DFT results

ZrHfCTe (P63mc, No. 186), neutral interstitial C, 32-atom supercell, referenced to the pure elements by PET-OMat-S (machine-learned potential) => defect formation energy 1.72 eV
AuPtBaAs2 (P4/nmm, No. 129), neutral N interstitial, 30-atom supercell, referenced to the pure elements by hybrid DFT (HSE06) (remark: doubtful: it includes the strain energy of another functional's geometry) => defect formation energy 2.59 eV